Calculated properties

| Crystal | Symmetry | Theory | Enthalpy of formation [eV atom⁻¹] |
|---|---|---|---|
| HoNbBS | P63mc, #186 | PBE | -0.92 |
| Heusler Cu2ZrIn | - | PBE | -0.24 |
| CaLa3C6 | R3c, #161 | r²SCAN | -0.24 |
| K2Li2PdH4 | I4/mmm, #139 | r²SCAN | -0.35 |
| MnCr2I6 | Pnnm, #58 | r2SCAN+U+rVV10 | -0.61 |
| NaPS3 | Cc, #9 | HSE06 | -0.64 |
| Bi2GaTe2Br5 | P-1, #2 | r2SCAN+rVV10 | -0.68 |
| Cs3Au2Br | P4/mmm, #123 | r2SCAN+rVV10 | -0.89 |
| NaMgSb | P4/nmm, #129 | HSEsol | -0.61 |
| NaGeN | P63mc, #186 | PBE | -0.12 |
| Li3Lu3W2O12 | Ia-3d | HSE06 | -2.78 |
| Hf4Nb2BeP | C2, #5 | r²SCAN | -0.41 |
| Fe5NiAs6 | Cm, #8 | r²SCAN | -0.10 |
| IrVO4 | Pnc2 | r2SCAN+rVV10 | -1.81 |
| Mn7Fe2O10 | P2 | r2SCAN+U | -1.84 |
| ZnTaWO6 | Cmmm, #65 | r²SCAN | -2.42 |